Task: estimate the r2SCAN result for the (11-20) face of hafnium titanium nitride HfTiN2 (space group P63/mmc, #194) (film thickness 7.7 Å).
Answer: near-Fermi-level density of states (DOS, window half-width ≈ 0.2 eV) 0.372 states/eV per atom

Task: estimate the PBEsol result for a (110) surface slab of intermetallic NbPt2 (approx. thickness 10 Å, Ti instead of the outermost Nb).
Answer: near-Fermi-level density of states (DOS, window half-width ≈ 0.2 eV) 0.563 states/eV per atom

Q: What does r2SCAN give for the barium zinc germanide Ba3Zn2Ge4 (space group C2/m, #12)?
A: The near-Fermi-level density of states (DOS, window half-width ≈ 0.2 eV) is 0.234 states/eV per atom.

Task: estimate the MS-PBEl result for the (110) intermetallic Pt5Ag surface (space group P4/mmm, #123) (film thickness 5.9 Å).
Answer: near-Fermi-level density of states (DOS, window half-width ≈ 0.2 eV) 1.520 states/eV per atom

Task: estimate the AM05 result for the (100) intermetallic CaPtAl surface (space group P4/nmm, #129) (film thickness 10.5 Å).
Answer: near-Fermi-level density of states (DOS, window half-width ≈ 0.2 eV) 0.574 states/eV per atom

Q: What does r²SCAN+SOC give for the (110) intermetallic PdAu2Sn4 surface (space group C2/m, #12) (film thickness 11.7 Å)?
A: The near-Fermi-level density of states (DOS, window half-width ≈ 0.2 eV) is 0.402 states/eV per atom.

Task: estimate the PBEsol result for the zirconium rhodium germanide Zr4RhGe (space group I422, #97).
Answer: near-Fermi-level density of states (DOS, window half-width ≈ 0.2 eV) 0.967 states/eV per atom, arithmetic mean of the Voigt and Reuss shear moduli 36.04 GPa, E_Hill 99.28 GPa, stiffness matrix element C11 196.8 GPa, stiffness matrix element C12 105.3 GPa and stiffness matrix element C13 112.9 GPa

Task: estimate the PBEsol result for TiNbCAs (space group P-3m1).
Answer: near-Fermi-level density of states (DOS, window half-width ≈ 0.2 eV) 0.236 states/eV per atom, arithmetic mean of the Voigt and Reuss shear moduli 137.7 GPa, E_Hill 337.1 GPa, stiffness matrix element C11 349.0 GPa, stiffness matrix element C12 108.6 GPa and stiffness matrix element C13 141.2 GPa

Task: estimate the r2SCAN result for the (001) intermetallic CrPd2Au6 surface (space group C2/m, #12) (film thickness 12.1 Å) (remark: not the ground state).
Answer: near-Fermi-level density of states (DOS, window half-width ≈ 0.2 eV) 0.461 states/eV per atom, spin polarization near EF 33.14 % and largest on-site spin moment 3.771 μ_B

Task: estimate the optPBE-vdW result for TaNbW4 (space group P-3m1).
Answer: near-Fermi-level density of states (DOS, window half-width ≈ 0.2 eV) 0.437 states/eV per atom

Task: estimate the v2-sregTM result for SrNiSiN (space group P4/nmm, #129).
Answer: near-Fermi-level density of states (DOS, window half-width ≈ 0.2 eV) 0.364 states/eV per atom

Q: What does HSE06 give for a (001) film of CaLaSi2 (about 13 Å thick (on the ordered crystal's own axes), with Sn for the outermost Si)?
A: The near-Fermi-level density of states (DOS, window half-width ≈ 0.2 eV) is 0.389 states/eV per atom.

Q: What does r2SCAN give for a (010) surface slab of intermetallic Ti4In (film thickness ca. 8 Å, Miller indices {001} referred to the underlying tetragonal lattice) (remark: doubtful: the cells may be in different spin or electronic states, so their differences needn't come from the stated change)?
A: The near-Fermi-level density of states (DOS, window half-width ≈ 0.2 eV) is 1.657 states/eV per atom.

Task: estimate the mBEEF result for the (110) intermetallic AgCu2 surface (space group I4/mmm, #139) (film thickness 7.7 Å).
Answer: near-Fermi-level density of states (DOS, window half-width ≈ 0.2 eV) 0.326 states/eV per atom

Q: What does LDA give for V4ZnC2S (space group P-6m2, #187)?
A: The near-Fermi-level density of states (DOS, window half-width ≈ 0.2 eV) is 0.692 states/eV per atom.

Q: What does r2SCAN give for the magnesium iridium germanide MgIrGe (space group P4/nmm, #129)?
A: The near-Fermi-level density of states (DOS, window half-width ≈ 0.2 eV) is 0.394 states/eV per atom.

Q: What does PBEsol give for a (110) surface slab of intermetallic TaPt (~9 Å thick ({11-22} of the parent hexagonal lattice), outermost Pt replaced by Ni)?
A: The near-Fermi-level density of states (DOS, window half-width ≈ 0.2 eV) is 0.841 states/eV per atom.

Task: estimate the rVV10 result for a sheet of V2Pt3Se5Te5 (space group Cm) (2 layers).
Answer: near-Fermi-level density of states (DOS, window half-width ≈ 0.2 eV) 0.413 states/eV per atom, spin polarization near EF 43.06 % and largest on-site spin moment 1.102 μ_B

Q: What does rev-vdW-DF2 give for the (10-10) surface of Sr2Zn6Ga3 (space group P-62m) (20.0 Å film)?
A: The near-Fermi-level density of states (DOS, window half-width ≈ 0.2 eV) is 0.418 states/eV per atom.

Task: estimate the r2SCAN result for the (110) La5Se4S surface (space group I4/mmm, #139) (film thickness 12.0 Å).
Answer: near-Fermi-level density of states (DOS, window half-width ≈ 0.2 eV) 0.590 states/eV per atom

Task: estimate the PBEsol result for the (0001) intermetallic RhCu2 surface (space group P-3m1, #164) (film thickness 6.3 Å).
Answer: near-Fermi-level density of states (DOS, window half-width ≈ 0.2 eV) 1.121 states/eV per atom

Q: What does OFR2 give for the titanium antimonide Ti3Sb (space group Pm-3m, #221)?
A: The near-Fermi-level density of states (DOS, window half-width ≈ 0.2 eV) is 1.400 states/eV per atom and the Fermi velocity averaged over the Fermi surface is 2.288 10⁵ m/s.

Q: What does PBEsol give for the (001) surface of ThPt2 (space group I4/mmm) (14.3 Å film)?
A: The near-Fermi-level density of states (DOS, window half-width ≈ 0.2 eV) is 0.332 states/eV per atom.

Q: What does HSE06 give for intermetallic Sc3NiAl5 (space group P-62m, #189)?
A: The near-Fermi-level density of states (DOS, window half-width ≈ 0.2 eV) is 0.256 states/eV per atom.